With DFT (LDA), we obtain for BP (P63/mmc) (remark: doubtful: it includes the strain energy of another functional's geometry) a relative energy vs. the sphalerite-type polymorph of 1118 meV atom⁻¹. Calculations on ZnO (P63/mmc) with r2SCAN+D3(BJ) yield a relative energy vs. the sphalerite-type polymorph of 289.0 meV atom⁻¹. With revPBE, we obtain for wurtzite boron monoarsenide (remark: doubtful: it includes the strain energy of another functional's geometry) a relative energy vs. the sphalerite-type polymorph of 9.97 meV atom⁻¹. With DFT-PBEsol, we obtain for cubic AlSb (aluminium antimonide) (Pa-3, #205) a relative energy vs. the sphalerite-type polymorph of 87.55 meV atom⁻¹. Calculations on wurtzite aluminium arsenide (P63mc, #186) with PBEsol+D3(BJ) yield a relative energy vs. the sphalerite-type polymorph of 4.35 meV atom⁻¹. Calculations on NaCl-type gallium monophosphide with DFT (LDA) (remark: doubtful: it includes the strain energy of another functional's geometry) yield a relative energy vs. the sphalerite-type polymorph of 347.8 meV atom⁻¹. With Stillinger-Weber (force field), we obtain for hexagonal zinc monoselenide a relative energy vs. the sphalerite-type polymorph of 0.00 meV atom⁻¹. With DFT-PBEsol, we obtain for layered hexagonal aluminium nitride a relative energy vs. the sphalerite-type polymorph of 69.23 meV atom⁻¹. Calculations on rock-salt AlP (Fm-3m) with GFN1-xTB (tight binding) yield a relative energy vs. the sphalerite-type polymorph of 183.9 meV atom⁻¹. With PET-OMat-S (machine-learned potential), we obtain for NiAs-type magnesium selenide a relative energy vs. the sphalerite-type polymorph of 27.08 meV atom⁻¹. With PBE+D3(BJ), we obtain for hexagonal ZnTe (zinc telluride) (P6422, #181) a relative energy vs. the sphalerite-type polymorph of 106.5 meV atom⁻¹. With SevenNet-0 (machine-learned potential), we obtain for wurtzite CdTe (P63mc) a relative energy vs. the sphalerite-type polymorph of 0.02 meV atom⁻¹. Calculations on 2H-SiC (P63mc) with PET-MAD-S 1.6 (machine-learned potential) yield a relative energy vs. the sphalerite-type polymorph of 11.98 meV atom⁻¹. With PET-OMAD-S+D3(BJ) (machine-learned potential), we obtain for wurtzite beryllium monosulfide a relative energy vs. the sphalerite-type polymorph of 7.84 meV atom⁻¹. Calculations on hexagonal ordered Sn0.5Ge0.5 (P63/mmc, #194) with PBEsol+D3(BJ) (remark: doubtful: it includes the strain energy of another functional's geometry) yield a relative energy vs. the sphalerite-type polymorph of 59.83 meV atom⁻¹. With DFT (LDA), we obtain for rock-salt gallium monoarsenide (Fm-3m, #225) (remark: doubtful: it includes the strain energy of another functional's geometry) a relative energy vs. the sphalerite-type polymorph of 263.8 meV atom⁻¹.